Calculated properties

PET-MAD-S 1.6 (machine-learned potential) gives Ge₃Si₄Sn [P3m1] a volume per atom of 22.8 Å^3/atom.

LAK gives AlW3 [Fm-3m] a volume per atom of 15.8 Å^3/atom.